| Compound | Space group | System | Functional | Remark | Result |
|---|---|---|---|---|---|
| amorphous oxide of In and Zn in the atomic ratio 2:1 | - | In atom (bonded to 5 O; 3.82 Å from the defect) at an O vacancy holding two H (charge 0; as two H on metals; the missing O was bonded to 4 In; nearest metals In at 1.7 Å, In at 2.4 Å, In at 2.4 Å, In at 2.8 Å and Zn at 3.7 Å) | HSE06 on r2SCAN geometries | such values missed their lab check, which had only other elements; a learned potential made the glass; includes a lasting rearrangement of the glass | quadrupole coupling C_Q of ¹¹⁵In -207 MHz |
| NZr | Fm3̄m | vacancy-mediated Rh diffusion, replacing nitrogen, with a nitrogen-site vacancy as its partner | optB86b-vdW on r2SCAN geometries | not checked against measurements; activation energies built on it missed their lab check | migration barrier (in all three dimensions) 3.33 eV; top of the highest hop in which the guest moves (above the lowest guest-vacancy pair) 2.28 eV |
| hydroxylated α-Al₂O₃(0001) surface with 15.3 bridging OH groups per nm² | - | O atom (in CH3AlClO3; bonded to H and O; accepting an H bond from O, donating an H bond to Cl) of the adsorbed product of the step O-AlMeCl* + O3 → O-AlCl(CH2-OOOH)* (earlier: AlMe2Cl monomer binds at O-H and loses Me as CH4), adsorbed at a surface density of 0.73 × 10¹⁴ per cm² | PBEsol ΔSCF on r2SCAN+rVV10 geometries | its lab check passed, but had no case like this; the product may have lower forms; less sure, as electrons probably drifted into a level that the hole pulls down | core-level O 1s binding energy (from the vacuum level of the adsorbate-free surface, calibrated to one measured line) 537.13 eV; core-level O 1s binding-energy shift (relative to the substrate's own line) 2.79 eV |
| magnesium aluminum oxide spinel | - | bismuth incorporated on the aluminum sublattice | DD-RSH-CAM | a further charge may be stable | highest stable charge 2 e; lowest stable charge -4 e |
| Ge(100)-(2×1), with one H on each dimer atom | - | recoil ejection of Ge from the surface, kick along the outward normal to the Ge atom, which has 4 Ge-Ge bonds to the surface and lies 2.72 Å below the highest atom, 1.28 nm² cell at 0 K, one trajectory after a recoil of 10.96 eV | r2SCAN molecular dynamics | - | kinetic energy of the Ge along the normal (at 9.8 fs) 9.68 eV; kinetic energy of the Ge along the normal (at 21.07 fs) 7.30 eV; kinetic energy of the Ge along the normal (at 33.42 fs) 5.98 eV; kinetic energy of the Ge along the normal (at 46.62 fs) 5.33 eV; kinetic energy of the Ge along the normal (at 59.82 fs) 4.70 eV; kinetic energy of the Ge along the normal (at 73.02 fs) 3.98 eV |
| P_In point defect near the interface of a coherent In₀.₅Ga₀.₅As epilayer on InP(001) | - | 1.0 Å deep in InP from interface 1, site coordinated by 2 As and 2 P | HISS | one site in one model; the same calculation in HSE06 missed its lab check | effective correlation energy U (charge +1) 0.19 eV; effective correlation energy U (charge 0) 0.61 eV |
| monoclinic Ga₂O₃ | - | Fe_Ga–Zn_Ga, charge -1, spin 5/2, on the Ga site with 4 O at a mean 1.84 Å and the Ga site with 6 O at a mean 2.00 Å, about C1 symmetry, nucleus: Zn with 4 O at 1.92 to 1.96 Å, part of the defect, 3.27 Å from the atom with the most spin | DD-PBE0 on HSE06 geometries | the isotropic part lacks core polarization | isotropic ⁶⁷Zn hyperfine coupling a 0.88 MHz; axial ⁶⁷Zn hyperfine coupling b (A∥ = a + 2b) 0.25 MHz |
| bare WC(0001), ending in W | - | ordered monolayer of the phosphonic acid C8H19O3P (R-PO(OH)2 → RPO3H* + ½ H2, R = octyl) | r2SCAN+rVV10 on rev-vdW-DF2 geometries | this kind of calculation missed its lab check | packing density with the lowest energy per molecule (out of 3.42, 3.9 and 4.55) 4.55 molecules/nm² |
| Ag | Fm3̄m | isolated 0.71 nm thick (111) slab, 3-atomic-layer slab, ordered F adsorption on the top side at a coverage of 6.9 × 10¹⁴ atoms/cm² | PBEsol on rescaled r2SCAN geometries | this method missed its lab check on elements' work functions | work function (mean of the top and bottom faces) 5.65 eV |
| HfO₂ | Pca2₁ | point defect W_Hf, net magnetization 2 μB (q = -2), 1 μB (q = -3) | DD-r2SCAN | one charge is never the lowest (negative U); such barriers missed their lab check, and real ones can be far lower | classical capture barrier from the configuration-coordinate curves (electron capture at charge -2) 0.00 eV; Marcus capture barrier (electron capture at charge -2) 0.00 eV |
| amorphous oxide of Ga and Zn in the atomic ratio 1:2 | - | Zn atom (bonded to 5 O; 3.98 Å from the defect) at an O vacancy holding one H (charge -1; as H on metal; the missing O was bonded to 1 Ga and 3 Zn; nearest metals Zn at 1.8 Å, Zn at 1.9 Å, Zn at 1.9 Å, Ga at 2.3 Å and Zn at 3.2 Å) | r²SCAN | such values missed their lab check; a learned potential made the glass; metals trap two of the electrons, and in HSE06 such forms are almost never as stable as charge +1 | quadrupole coupling C_Q of ⁶⁷Zn 18.9 MHz; field-gradient asymmetry η 0.31 |
| adsorbate-free Ta(110) | - | Ta atom (in Cl4Ta; bonded to 4 Cl, and to Ta of the surface) of the adsorbed product of the step TaCl5 → TaCl4* + Cl*, adsorbed at a surface density of 0.81 × 10¹⁴ per cm² | RPBE ΔSCF on r2SCAN+rVV10 geometries | not checked against measurements; the product may have lower forms; less sure for a transition metal in a compound | core-level Ta 4f7/2 binding-energy shift (relative to Ta bonded to 5 Cl in gaseous TaCl5, after adding the adsorbate-free surface's work function) -5.58 eV |
| Cl-terminated Si₀.₅Ge₀.₅(100)-(2×1) with one Cl per dimer atom | - | etch step (*Ge)(*Si)GeCl2 → the surface without it + GeCl2(g) (GeCl2 leaving; once the site has reacted with 1 HCl), at the Ge that starts bonded to Cl at 2.17, Cl at 2.18, Si at 2.41 and Ge at 2.45 Å, whose 2.41 Å bond breaks, whose 2.45 Å bond breaks, 1.22 nm² cell | HSE06-D3(BJ)//r2SCAN+rVV10 | r2SCAN+rVV10 missed its lab check on barriers; includes the strain of a crowded layer; one random arrangement of the alloy | activation barrier 1.65 eV; reverse barrier (from an intermediate) 0.97 eV; overall barrier (largest rise from any state to a later one, desorption included) 2.21 eV |
| (101)-oriented alpha-cristobalite SiO₂ with a silanol number of 4.9 OH/nm2 (all single silanols) | - | reaction O-GaEt2* + N2O → O-GaEt(OEt)* + N2 (oxidant's insertion; following O-H* + GaEt3 → O-GaEt2* + C2H6; the grafted Ga is bonded to one O and one OH of the surface), in-plane supercell area of 1.63 nm² | r2SCAN+rVV10 | not checked against measurements | adsorption energy before reaction (negative if bound) -0.26 eV; reaction energy (from the separated reactants to the separated products) -3.15 eV; reaction energy (from the separated reactants to the adsorbed products, before desorption) -3.29 eV; desorption energy of the gaseous product 0.15 eV |
| HfS₂(P-3m1):Br_S 1.04%, 3.1×10²⁰ cm⁻³ | - | layered bulk, neutral dopants in a periodic supercell, undoped r2SCAN+rVV10 lattice parameters, without SOC | TASK on r2SCAN+rVV10 geometries | the same calculation in HSE06 missed its lab check | optical effective mass along c (undoped host with as many electrons in rigid bands) 2.86 m_e; optical effective mass perpendicular to c (undoped host with as many electrons in rigid bands) 0.492 m_e |
| hexagonal BN | - | C_B–V_N, at the measured lattice, charge +1, spin 1/2, about C2v symmetry, nucleus: B with 2 N at 1.42 to 1.47 Å, 2.66 Å from the atom with the most spin, mean of 2 alike | r2SCAN on HSE06 geometries | - | quadrupole coupling eQVzz/h of ¹¹B 3.49 MHz; net spin on the atom (in its Voronoi cell) 0.133 electrons |
| *CH₃OH → *CH₂OH + *H on Ru(0001) predosed with fluorine to 11.8 atoms nm⁻² | - | in-plane cell area 1.02 nm² | RPBE//rev-vdW-DF2 | the layer rearranges into a higher form than its reference, and a lower one may exist; the barrier may be too high, as the path starts above the reactants' lowest state | reverse activation barrier from the separately adsorbed products 0.12 eV |
| solid Cu(tmeda)(C6F12O3) (C6F12O3 has SMILES [O-]C(OC([O-])(C(F)(F)F)C(F)(F)F)(C(F)(F)F)C(F)(F)F) | - | crystal of discrete molecules, P1, 2 f.u. per primitive cell | r2SCAN+rVV10//rev-vdW-DF2 | the same calculation in rev-vdW-DF2 missed its lab check on differences between like compounds | static sublimation energy (no vibrations) 164.8 kJ/mol; sublimation enthalpy at 298 K (estimated as the static energy minus 2RT) 159.8 kJ/mol |
| free-standing fluorite-type CeO₂ (Fm-3m) nanosheet with (100) faces and 6 cation layers | - | surface oxygen replaced by fluorine (2 F per O), 1 O exchanged per side per 29 Å² | one-shot HSE06 on r2SCAN+rVV10 orbitals and geometries | not checked against measurements | surface energy (mean of both faces, relative to the crystal and free HF and H2O at 0 K) 0.16 J/m²; energy relative to the bulk cubic (fluorite, Fm-3m) phase and free HF and H2O at 0 K 49.0 meV per cation; energy change from the bare film (per O replaced by 2 F, taking up HF and giving off H2O, negative if favorable) -2.482 eV; change in ionisation energy from the bare film (from the bulk band edge, mean of both faces) 0.41 eV |
| InCl₃ + CH₃C(O)OH → In(CH₃C(O)O)Cl₂ + HCl (protonolysis, gas phase) | - | - | transition-state theory with Eckart tunneling on r2SCAN-D4//ωB97X-D3(BJ) | the same calculation in ωB97M-V missed its lab check on rates; overstated, as the saddle lies below the reactants | log10 of the rate constant in cm³ molecule⁻¹ s⁻¹ (100 °C, high-pressure limit) -12.1; log10 of the rate constant in cm³ molecule⁻¹ s⁻¹ (200 °C, high-pressure limit) -12.6; log10 of the rate constant in cm³ molecule⁻¹ s⁻¹ (300 °C, high-pressure limit) -12.8; log10 of the rate constant in cm³ molecule⁻¹ s⁻¹ (400 °C, high-pressure limit) -13.0 |
| amorphous In-Ga-Zn oxide (In:Ga:Zn = 2:1:2) | - | Zn atom (bonded to 5 O at 1.97 to 2.23 Å), defect-free, quenched sample 6 | LAK on r2SCAN geometries | such values missed their lab check; a learned potential made the glass | quadrupole coupling C_Q of ⁶⁷Zn -19.3 MHz |
| wurtzite BeO | P63mc | F on O's site next to Li on Be's site, in its lowest form at each charge | DD-r2SCAN | not checked against measurements | relaxation volume (charge +1, Fermi level at the valence band top) 6.5 Å³; relaxation volume (charge +1, Fermi level at the conduction band bottom) 14.7 Å³; slope of the formation energy with tensile biaxial strain in the (001) plane (charge +1, Fermi level at the valence band top) -155 meV/%; slope of the formation energy with tensile strain under uniaxial stress along [100] (charge +1, Fermi level at the valence band top, minimum over orientations) -64 meV/%; slope of the formation energy with tensile strain under uniaxial stress along [100] (charge +1, Fermi level at the valence band top, maximum over orientations) -56 meV/% |
| bare Ni(111) substrate | - | ordered monolayer of the phosphonic acid C12H24F3O3P (R-PO(OH)2 → RPO3H* + ½ H2, R = 12,12,12-trifluorododecyl), surface density 3.85 molecules per nm², 1 in each cell | r2SCAN+rVV10 on rev-vdW-DF2 geometries | not checked against measurements; uncertain by about 0.2 μB | change in the ferromagnetic slab's spin moment on coating 0.2 μB per molecule |
| Y solute atom in the [001]-tilt Σ5 (210) symmetric grain boundary of bcc Mo | - | Mo substitutional site, 2.3 Å off the boundary plane, 1 solute/0.89 nm² | r²SCAN | this method missed its lab check | segregation energy from a substitutional site in bulk Mo (negative if bound) -0.60 eV |